formula	space group	case	method	calculated E$_g$ [eV]	measured
YZrZn2	P4/mmm	-	HSE06	0.0	-
AsSeCl	P2$_1$/m, monoclinic	-	HSEsol	1.5	-
ordered ZnS$_{0.25}$Te$_{0.25}$Se$_{0.5}$	Pm, monoclinic	-	HSE06	1.9	-
Zr$_2$ZnN (zirconium zinc nitride)	Cmcm, orthorhombic	(001)-oriented surface, 4.4-Å-thick slab	HSE06	0.0	-
intermetallic SrScHfPt$_2$ (100)	I-4m2, tetragonal	4.5-Å-thick slab	HSE06	0.0	-
intermetallic MgCoGa$_2$	-	thin (010)-oriented layer, about 7 Å thick, orientation given in the ordered crystal's axes, with tin in place of the outermost gallium	PBEsol	0.0	-
InAlGa2P3Sb	Pm	-	HSE06	0.5	-
RhAsTe	P2$_1$3, cubic	-	SCAN0	1.8	-
Ta3Ru2Al	P4/mmm	(110) surface, 6.3 Å film	LDA	0.0	-
La2Y4Sn3O2	I4/mmm	-	PBEsol	0.0	-
intermetallic BaNi$_2$Ga$_2$	I4/mmm, tetragonal	-	HSEsol	0.0	-
Sc8P4Se3S	Fmm2	-	SG4	0.0	-
Hf$_2$AlSi$_2$ (hafnium aluminum silicide)	Immm, orthorhombic	(100)-oriented surface, 9.6-Å-thick slab	HISS	0.0	-
KFe$_2$Se$_3$ (potassium iron selenide)	Cmcm, orthorhombic	(110)-oriented surface, 6.9-Å-thick slab	PBEsol+DMFT	0.0	-
intermetallic Ti$_2$Pt$_3$Zn (100)	C2/m, monoclinic	8.2-Å-thick slab	HSE06	0.0	-
intermetallic SrMgGa$_4$ (11-20)	P-6m2, hexagonal	4.4-Å-thick slab	HISS	0.0	-
ordered Sn$_{0.25}$Si$_{0.25}$Ge$_{0.5}$ (110)	Imm2, orthorhombic	d$_{slab}$ = 11.8 Å, hydrogen termination	PBEsol	0.9	-
Mn$_2$B (manganese boride)	Fddd, orthorhombic	-	r2SCAN+rVV10	0.0	Mn2B (phase not stated): band gap 0 eV (a metal, no gap)
Si3C2Ge	Pmn21	-	HSE06	0.0	-
SrGaSiH (11-20)	P3m1, trigonal	8.3-Å-thick slab	TASK	1.0	-
Cs2KRhCl6	Fm-3m	-	HSE06	3.4	-
Hf2S3	-	(010) film, about 11 Å thick, with Te for the outermost S	HSE06	0.0	-
ordered GaP$_{0.5}$Sb$_{0.5}$	Pmc2$_1$, orthorhombic	-	LDA	0.2	-
Hf$_3$IrAl$_3$Si$_2$ (hafnium iridium aluminum silicide)	P-62m, hexagonal	(10-10)-oriented surface, 22.7-Å-thick slab	HSE06	0.0	-
ScBiO$_4$ (scandium bismuth oxide)	P2/c, monoclinic	(001)-oriented surface, 5.3-Å-thick slab	HSE06	2.4	-
MgCd3Te2Se2	Cmm2	-	HSE06	1.7	-
PtPS (001)	P2$_1$3, cubic	11.6-Å-thick slab	HSE06	0.4	-
CuAgB$_2$C$_8$N$_8$	F-43m, cubic	-	evGW0@PBEsol	5.9	-
Sr$_2$Bi$_2$O$_2$Te$_3$	C2/m, monoclinic	-	r2SCAN	1.1	-
NbSn$_2$S$_6$ (niobium tin sulfide)	P-31m, trigonal	2D slab, 3-layer stack	r2SCAN	0.0	-
InAu$_7$Ge$_2$ (indium gold germanide)	I4/mmm, tetragonal	(100)-oriented surface, 8.7-Å-thick slab	r2SCAN	0.0	-
HfZrTi2S8	C2/m	-	rev-vdW-DF2	0.3	-